Compound & Case & Functional & Remark & Result \\
\hline
a shorted capacitor of tetragonal (P4mm) PbZr0.5Ti0.5O3 (001) between Co-ended CoAl(001) electrodes & 16 cation planes thick, ending in (Zr,Ti)O2 below and PbO above, ordered alloy, CsCl-type CoAl strained to fit the film, abrupt single-domain model, polarized away from the top interface, planes counted from the interface that the polarization points away from & r2SCAN+rVV10 & not checked against measurements & average Bader charge of the cations in cation plane 7 1.40 e; average Bader charge of the cations in cation plane 8 2.46 e; average Bader charge of the cations in cation plane 9 1.40 e; average Bader charge of the cations in cation plane 10 2.46 e; average Bader charge of the cations in cation plane 11 1.40 e; average Bader charge of the cations in cation plane 12 2.46 e \\
(001)-oriented polar orthorhombic Hf0.5Zr0.5O2 (space group Pca2_1) between short-circuited titanium-terminated TiN(111) electrodes & 8 cation planes thick, ordered alloy, rock-salt TiN strained to fit the film, abrupt single-domain model, polarization counted from cubic fluorite, polarized from bottom to top, with one added O atom between cation planes 4 and 5 from the bottom, one per 79 Å², neutral cell, planes counted from the interface that the polarization points away from & r2SCAN+rVV10 & not checked against measurements; the added atom left the layer that it was put in; the film became distorted at an interface & average Bader charge of the cations in cation plane 7 2.64 e; average Bader charge of the cations in cation plane 8 1.98 e \\